Computed values

Calculations on a neutral Zn vacancy in CdZnSeTe in Cm (32-atom supercell, +2.25% in-plane biaxial strain, (11-20)-oriented in the ordered crystal's frame, pure-element reservoirs) with DFT (PBE) yield a formation energy of 2.7 eV.
With DFT (r2SCAN), we obtain for a neutral Li-on-Al antisite defect (site 2 of 2) in Pd3Li3Al2 in Pmm2 (32-site supercell, all Δμ = 0 relative to the elemental phases) (remark: doubtful: it includes the strain energy of another functional's geometry) a formation energy of 0.5 eV.
With r2SCAN+rVV10, we obtain for a neutral Al vacancy in ordered In0.5Al0.5P in Pmc2_1 (32-site supercell, all Δμ = 0 relative to the elemental phases) a formation energy of 5.6 eV.
Calculations on a neutral Ge vacancy (next to 1 Se and 5 Te) in Sn4Ge2Se3Te3 in Pm (24-atom cell, from the pure elements) with DFT-LDA (remark: doubtful: it includes the strain energy of another functional's geometry) yield a formation energy of 0.8 eV.
With DFT (PBEsol), we obtain for a neutral Al vacancy in ScAlN2 in P-4m2 (32-atom cell, from the pure elements) (remark: doubtful: it includes the strain energy of another functional's geometry) a formation energy of 8.7 eV.
With rev-vdW-DF2, we obtain for a neutral W-on-Mo antisite defect (next to 5 S and 1 Se) in W2Mo2S7Se in Pm (24-site supercell, all Δμ = 0 relative to the elemental phases) a formation energy of 0.1 eV.
With optB88-vdW, we obtain for a neutral Te vacancy in LaSbTe in P4/nmm (24-site supercell, all Δμ = 0 relative to the elemental phases) a formation energy of 2.9 eV.
Calculations on a neutral H interstitial defect in δ′-NbN in P6_3/mmc (supercell size: 36 atoms, chemical potential limit: N-rich) with DFT (PBE) yield a formation energy of 1.2 eV.
Calculations on a neutral native Zr interstitial in HfZr3Au6In6 in Fmm2 (32-site supercell, all Δμ = 0 relative to the elemental phases) with DFT (PBE) yield a formation energy of 1.1 eV.
Calculations on a neutral Li interstitial defect in Ge2SbAlTe5 in P3m1 (36-site supercell, all Δμ = 0 relative to the elemental phases) with PET-OMat-S (machine-learned potential) (remark: doubtful: it includes the strain energy of another functional's geometry) yield a formation energy of -1.1 eV.
Calculations on a neutral Rh-on-Ru antisite defect in RuRhAl2 in P4/mmm (32-site supercell, all Δμ = 0 relative to the elemental phases) with revTPSS (remark: doubtful: it includes the strain energy of another functional's geometry) yield a formation energy of -1.1 eV.
With PET-OMat-S (machine-learned potential), we obtain for a neutral Nb vacancy in Nb6BiSb in Pm-3 (32-site supercell, all Δμ = 0 relative to the elemental phases) a formation energy of 1.8 eV.